DFT results

Formula, Symmetry, System, Functional, Remark, Result
reaction Mo(CH2CHCH2)4(g) + (CH3)3CNH2(g) → Mo(s) + 14/3 CH3CHCH2(g) + CH3CN(g), -, -, r2SCAN+rVV10//rev-vdW-DF2, "this method missed its lab check, putting depositions too far uphill", "ΔE_elec of reaction 0.84 eV; free energy of reaction, ΔG_r, at 200 °C and a partial pressure of 1 bar for each gas -2.98 eV; free energy of reaction, ΔG_r, at 300 °C and a partial pressure of 1 bar for each gas -3.71 eV; free energy of reaction, ΔG_r, at 400 °C and a partial pressure of 1 bar for each gas -4.43 eV"
orthorhombic lanthanum gallium oxide, -, -, r2SCAN+rVV10 with PBEsol's Born charges and ε∞, -, ε(0) (at 0 K) 26.4
SiHF2 + F⁺ dissociation channel of isolated SiHF3⁺, -, -, ωB97M-V//ωB97X-D3(BJ), not checked against measurements, ΔE of dissociation at 0 K 11.54 eV
the gas-phase ion-pair formation e⁻ + In(allyl)Me2 → InMe2⁺ + allyl⁻ + e⁻, -, -, CCSD(T)//ωB97X-D3(BJ), not checked against measurements, thermochemical reaction threshold ΔE(0 K) 7.52 eV
N2H4* + Cl* → NH2NH* + HCl* on Rh(111) (4.0 Cl/nm² precoverage), -, 1.01 nm² cell, rev-vdW-DF2, -, "r(N···H) of the scissile bond in the transition structure 3.74 angstrom; d_TS(H-Cl), forming bond 1.30 angstrom; ν_imag of the transition state (magnitude, slab frozen) 175 cm^-1; q_ads(TS), net Bader charge 0.00 e; ΔE_ZPE‡ for the forward reaction -0.17 eV"
cobalt monosilicide, P2_13, F trapped at a vacancy of Si, RPBE on rescaled r2SCAN geometries, not checked against measurements, log10 of the vacancy concentration per host atom required to trap 50% of the F at 100 °C -43.3; log10 of the vacancy concentration per host atom required to trap 50% of the F at 400 °C -24.3; log10 of the vacancy concentration per host atom required to trap 50% of the F at 800 °C -15.5
amorphous Si3N4 with 4.3 NH2 and 4.3 NH per nm², -, "tetrakis(dimethylamido)hafnium adsorbed on a full inhibitor layer of HCOOH (bound by HCOOH + NH2* → CHO2* + NH3; 4.3 per nm²), less one molecule per cell,, 1.16 nm² cell, gas at 10 Pa", transition-state theory on rev-vdW-DF2//r2SCAN+rVV10, not checked against measurements; one patch of a glass that a learned potential made; the slab has a lower form; with estimated vibrations, "lg θ_eq for molecular adsorption at 250 °C, with no reactions considered -10.0"
the gas-phase reaction Ni(CO)3(PEt3) → Ni(CO)2(PEt3) + CO, -, -, ωB97M-V//PBE0-D3(BJ), "this method missed its lab check; unsure, as CCSD(T) disagrees", enthalpy of bond dissociation at 298 K 112.8 kJ mol⁻¹; Gibbs free energy change of the reaction at 298 K and 1 bar 60 kJ mol⁻¹; Gibbs free energy change of the reaction at 500 K and 1 bar 24 kJ mol⁻¹; Gibbs free energy change of the reaction at 700 K and 1 bar -12 kJ mol⁻¹